Computed values

Crystal, System, Theory, Remark, Result
hydroxylated m-ZrO₂(1̄11) slab with 4.5 bridge-bonded OH per nm² of surface, "surface Zr atom (bonded to 7 O, and to F of the adsorbate; 1.5 Å below the adsorbate-free surface's top heavy atom) beside intact adsorbed HF, coverage = 0.75/nm2", PBEsol ΔSCF on r2SCAN+rVV10 geometries, "its lab check passed, but had no case like this; its calibration, in a metal, may not carry over; at best metastable, as a reacted form is lower; less sure for a transition metal in a compound", BE(Zr 3d5/2) relative to E_vac of the surface prior to adsorption (single-line experimental calibration) 186.15 eV
β-Si3N4(0001) with 6.0 OH and 6.0 NH per nm², "Zr atom (in C11H24N3Zr; bonded to 3 N and 5 C, and to O of the surface) of reacted ZrCp(NMe2)3 (turned into C11H24N3Zr (with H from the slab, on O)), coverage 0.67 per nm²", r2SCAN ΔSCF on r2SCAN+rVV10 geometries, "its lab check passed, but had no case like this; the surface is metastable, as it has a lower form; its calibration, in a metal, may not carry over; other products may be lower; less sure for a transition metal in a compound", BE(Zr 3d5/2) relative to E_vac of the surface prior to adsorption (single-line experimental calibration) 186.08 eV
"NiSi(010) (clean surface, Pnma indexing, b = shortest axis)", "Zr atom (bonded to 4 N, and to Ni and Si of the surface) of intact adsorbed Zr(NEtMe)4, coverage = 0.44/nm2", RPBE ΔSCF on r2SCAN+rVV10 geometries, "its lab check passed, but had no case like this; the thin slab distorts; the surface is metastable, as it has a lower form; partly dissociated, with a bond stretched by over 18%; its calibration, in a metal, may not carry over; less sure for a transition metal in a compound", Zr 3d5/2 core-level binding energy relative to EF (calibrated against one experimental peak) 180.50 eV
amorphous Ta2O5 with 4.7 OH per nm², "Zr atom (in C9H17N2Zr; bonded to 2 N and 5 C, and to O of the surface) of the adsorbed product of the step O-H* + ZrCp(NMe2)3 → O-Zr(C5H5)(NMe2)2* + HNMe2, coverage 0.79 per nm²", r2SCAN ΔSCF on r2SCAN+rVV10 geometries, "its lab check passed, but had no case like this; one small patch, and a learned potential made the glass; the surface is metastable, as it has a lower form; its calibration, in a metal, may not carry over; the product may have lower forms; less sure for a transition metal in a compound", BE(Zr 3d5/2) relative to E_vac of the surface prior to adsorption (single-line experimental calibration) 185.63 eV